DFT results

We ran PBEsol on InGaNAs [R3m] and found that its density is 6.038 g/cm³, its mean distance to the nearest neighbour is 2.241 Å, its lattice constant a is 3.641 Å, its lattice constant c is 19.65 Å and its mean distance from the N site to its 4 nearest neighbours is 2.154 Å. We ran PBEsol on Ag$_{5}$CuGe$_{2}$ [Pmm2] and found that its density is 9.654 g/cm³, its mean distance to the nearest neighbour is 2.777 Å, its lattice constant a is 4.583 Å, its lattice constant b is 5.695 Å, its lattice constant c is 4.930 Å and its mean distance from the Ge site to its 12 nearest neighbours is 2.831 Å. When cubic Laves phase SrIr$_{2}$ (under biaxial strain of -1% in the (001) plane) is calculated with PBEsol, the density is 14.13 g/cm³, the mean distance to the nearest neighbour is 2.833 Å, the shortest distance from Sr to its first shell of neighbours is 3.145 Å, the longest distance from Sr to its first shell of neighbours is 3.303 Å and the strain normal to the (001) plane is 1.204 %. When Hf3ZrO8 [P1] (P1 order with 41% unlike pairs) is calculated with PBEsol, the density is 9.181 g/cm³, the mean distance to the nearest neighbour is 2.070 Å, the lattice constant a is 6.680 Å, the lattice constant b is 7.257 Å and the lattice constant c is 7.257 Å.